Within DD-r2SCAN, B-site Cr (CrB) in BN (F-43m) (energetically preferred configuration in each charge state) (remark: not checked against measurements) is found to have an Ω_rel for q = +1 with E_F at the valence-band maximum of 9.3 Å^3, a relaxation volume in charge state +1 with the Fermi level at the conduction band minimum of 9.9 Å^3, a rate of change of the formation energy with equibiaxial tensile strain in (001), charge +1, Fermi level at the top of the valence band of -373 meV/% and a rate of change of formation energy with axial tensile strain, stress applied along [110] only, charge +1, electron chemical potential at the valence band maximum of -188 meV/%.
Within r2SCAN, an O atom (bonded to 2 In and 1 Ga; 2.38 Å from the defect) at interstitial H (charge -1; as H on metal; nearest metals In at 1.8 Å, In at 2.0 Å, Ga at 2.8 Å, In at 3.0 Å and In at 3.6 Å) in a-InGaO (In:Ga = 1:2) (remark: not checked against measurements; a learned potential made the glass; usually not the lowest form at this charge; includes a lasting rearrangement of the glass; without the cell's charged background, about 0.2 eV higher per unit of positive charge; with the core hole its sign may differ) is found to have an O 1s BE shift (initial state only) vs. mean O BE of the defect-free film of -0.10 eV and an O 1s binding energy shift in the initial-state approximation, relative to the same atom without the defect of -0.08 eV.
polar orthorhombic (Pca21) HfO2 with Ca on 3.12% of the cation sites and compensating vacancies on 1.56% of the O sites ((001) film at +2% biaxial strain, one quasi-random Hf31CaO63 cell, uniform polarization reversal with oxygen crossing the cation planes, through Pbcm) was studied in r2SCAN (remark: not checked against measurements), where its transition-state energy for polarization switching, relative to the initial polar state equals 185.8 meV per formula unit, its energy of the switched state referenced to the as-built state, dopants staying on the same sites equals 0.0 meV per formula unit and its P_s along c (ΔP/2) equals 71.1 μC cm⁻².
Within LAK on r2SCAN geometries, an In atom (neighbours O at 2.03, 2.08, 2.09, 2.20 and 2.30 Å; nearest metal Ga at 3.22 Å; 5.12 Å from the defect) at an O vacancy (charge +1; the missing O was bonded to 3 Ga; nearest metals Ga at 1.8 Å, Ga at 2.0 Å, Ga at 2.5 Å, In at 3.4 Å and Ga at 3.9 Å) in a-InGaO (In:Ga = 1:1) (remark: a learned potential made the glass; it may ionize in a larger cell; this form is never the stable one in HSE06) is found to have a s-projected atomic spin population (PAW sphere) of 0.008 electrons, an α minus β p-electron population in the atom's PAW sphere of 0.003 electrons and a l = 2 spin population in the atom's PAW augmentation sphere of 0.001 electrons.